{"formula": "the reactant complex of the gas-phase oxidative addition Ru(C2H5)Cp(CO) + PH3 → RuH(C2H5)(PH2)Cp(CO)", "case": "singlet", "xc": "ωB97X-D3(BJ)", "P–H distance (bond broken in the reaction) [Å]": 1.42, "Mayer bond order for the phosphorus–hydrogen bond that undergoes cleavage in the reaction": 0.92, "d(Ru–P) for the bond formed by the reaction [Å]": 2.22, "ruthenium-phosphorus bond order from Mayer analysis for the bond that the reaction forms": 0.94, "d(Ru–H) for the bond formed by the reaction [Å]": 3.16, "ruthenium-hydrogen bond order from Mayer analysis for the bond that the reaction forms": 0.03}
{"formula": "transition state for gas-phase oxidative addition of PH3 to RhCl(CO) to give RhH(PH2)Cl(CO)", "case": "on the singlet surface", "xc": "ωB97X-D3(BJ)", "P-H distance (breaking bond) [Å]": 1.51, "P–H Mayer BO (bond being broken)": 0.77, "interatomic distance R(Rh-P) of the incipient bond [Å]": 2.25, "Mayer bond order of the forming Rh-P bond": 0.82, "interatomic distance R(Rh-H) of the incipient bond [Å]": 1.92, "Mayer bond order of the forming Rh-H bond": 0.23}
{"formula": "gas-phase oxidative addition of PH3 to Rh(CH2CHCH2)(CO)2 to form RhH(CH2CHCH2)(PH2)(CO)2", "xc": "ωB97X-D3(BJ)", "remark": "a species has a lower, rearranged form", "product P-H distance for the bond that was broken [Å]": 2.55, "residual P···H Mayer bond order in the product after cleavage of that bond": 0.08, "d(Rh–P) of the new bond in the product [Å]": 2.38, "Mayer bond order between the newly bonded Rh and P atoms in the product": 0.89, "d(Rh–H) of the new bond in the product [Å]": 1.57, "Mayer bond order between the newly bonded Rh and H atoms in the product": 0.80}